| formula | space group | system | method | remark | electron band mass [m_e] | lab value |
|---|---|---|---|---|---|---|
| B2NP | Pmc2_1, orthorhombic | - | HSE12 | - | 0.35 | - |
| LaSc3O6 | R3 | - | r2SCAN-L | doubtful: the cell isn't fully relaxed | 3.76 | - |
| In3GaAl2AsSb5 | P1 | - | DFT (r2SCAN) | - | 0.05 | - |
| RbTiSe2 | C2/c, monoclinic | - | r2SCAN+rVV10 | doubtful | 1.83 | - |
| Ba8SiGeBr8 | P-1 | - | PBEsol+D3(BJ) | - | 0.54 | - |
| Sr3Al3SiGeNbO14 | P3, trigonal | - | MS-B86bl | doubtful: the cell isn't fully relaxed | 2.29 | - |
| ordered IrI0.5Br2.5 | P1, triclinic | - | hybrid DFT (HSE06) | - | 0.95 | - |
| BeZn3Se2S2 | Cmm2, orthorhombic | - | AM05+U | - | 0.24 | - |
| Li2PbF6 | P-31m | - | vdW-DF3-opt2 | - | 0.84 | - |
| Ba2SiS4 | Ama2, orthorhombic | - | DFT (r2SCAN) | - | 0.89 | - |
| InGaBP3 | Cm | - | DFT (LDA) | - | 0.34 | - |
| CaZn3Ta4N4O8 | P-42m, tetragonal | - | DFT-PBEsol | doubtful: the gap is so narrow that the bands may be inverted | 0.18 | - |
| In2AlGaSe4 | P1 | - | hybrid DFT (HSE06) | - | 0.18 | - |
| Cd2SnO4 | C2/m | - | DFT (LDA) | - | 0.23 | Cd2SnO4 (phase not stated): electron mass = 0.36 m_e (film, 7e+20 carriers per cm³, 298 K, degenerate n-type, sputtered, from real permittivity, optical Drude analysis) |
| half-Heusler HfPtPb | - | - | hybrid DFT (HSE06) | - | 0.61 | - |
| YGaSe2 | R-3m, rhombohedral | - | GLLB-SC | - | 0.59 | - |
| CdHg2S3 | Cc, monoclinic | - | HLE16 | - | 0.15 | - |
| ordered In0.2Al0.8Sb | I-4m2, tetragonal | - | revTPSS | - | 0.29 | - |
| LiTlCl4 | C2/m, monoclinic | 2D slab, 3 layers | HISS | - | 0.51 | - |
| Sc2In2GaN5 | Immm | - | r2SCAN+rVV10 | - | 0.16 | - |
| hexagonal YGaO3 | P6_3cm, hexagonal | - | DFT (r2SCAN) | - | 0.40 | - |
| Cu4CoSnSiS7 | P1, triclinic | - | DFT (r2SCAN) | not the ground state | 1.69 | - |
| CsNaHgTe2 | I-4m2 | - | hybrid DFT (HSE06) | - | 0.15 | - |
| MgHg2Zn2Te5 | R3m | - | AM05 | - | 0.04 | - |
| TeAsCl | P6_3mc, hexagonal | 2D slab, 1 layer | HISS | - | 0.17 | - |
| SnWMoS6 | Cm, monoclinic | - | DFT (LDA) | - | 0.93 | - |
| MgAsP | Pna2_1, orthorhombic | - | DFT (r2SCAN) | - | 0.49 | - |
| Zn6S5Te | C2, monoclinic | - | vdW-DF3-opt2 | - | 0.14 | - |
| MgHgZn2S4 | R3m | - | DFT (LDA) | - | 0.13 | - |
| SrBiBS4 | C2/m, monoclinic | - | PBEsol+D3(BJ) | doubtful | 0.45 | - |
| K2Na2ThO4 | C2/m, monoclinic | - | r2SCAN+D3(BJ)-ATM | - | 0.63 | - |
| TlAsSe3 | P21 | - | DFT-PBEsol | - | 0.23 | - |